Simulation summary

| Crystal | Symmetry | System | Functional | Result |
|---|---|---|---|---|
| KCrSe₂ | R3̄m, rhombohedral | - | DFT-r2SCAN | atomic volume 23.5 Å3/atom |
| chlorogermane | Cmc2₁, orthorhombic | - | HSE06+D3 | ΔEf -0.23 eV per atom |
| K₂MnFeF₆ | Immm, orthorhombic | - | r2SCAN+U | theoretical bandgap energy 3.04 eV |
| GeI3Cl | R3m | - | r2SCAN+rVV10 | calculated density 3.87 g cm⁻³; signed distance to the hull of all other phases (positive above) 47 meV atom⁻¹; cohesive energy of the solid 2.41 eV per atom |
| CrNb₃N₄ | Pm3̄m, cubic | - | DFT-PBE | ΔEf -0.82 eV per atom |
| CsTlHgSe₂ | Pmc2₁, orthorhombic | - | r2SCAN+rVV10 | bulk elastic modulus 21 GPa |
| NiFeO(AsO₄) | C2/c, monoclinic | - | r2SCAN+U | magnetic moment 0.00 μB per atom |
| BaTiFeAs₂ | P4₂/mmc, tetragonal | - | DFT-r2SCAN | atomic volume 22.4 Å3/atom |
| La₂NBr₃ | Ibam, orthorhombic | - | r2SCAN+rVV10 | atomic volume 27.2 Å3/atom |
| Li₂(IO₃)₂(O₂) | P1, triclinic | gap: HSE06, wavelength: 589, thickness: 500 | r2SCAN with independent particles and HSE06's gap | ε∞ (IPA) 3.03 |
| Rb₂NiBr₅ | P4/mmm, tetragonal | - | r2SCAN+rVV10 | ΔEf -1.23 eV per atom |
| Ca4NiO5 | R-3m | - | r2SCAN+U | maximum magnetic moment on an individual atom 1.70 μB; saturation magnetisation μ_0M_s 0.00 T; energetic preference for ferromagnetism over the lowest-lying alternative ordering -36 meV per magnetic atom |